## HfF4(100) facet, reaction HfH* + F* + H2(g) → HfH2* + HF(g) at a top Hf atom (originally bonded to 6 F), surface unit cell of 1.52 nm²
rev-vdW-DF2//r²SCAN+rVV10 results
remark: not checked against measurements
reaction energy of the ligand's uptake: 2.07 eV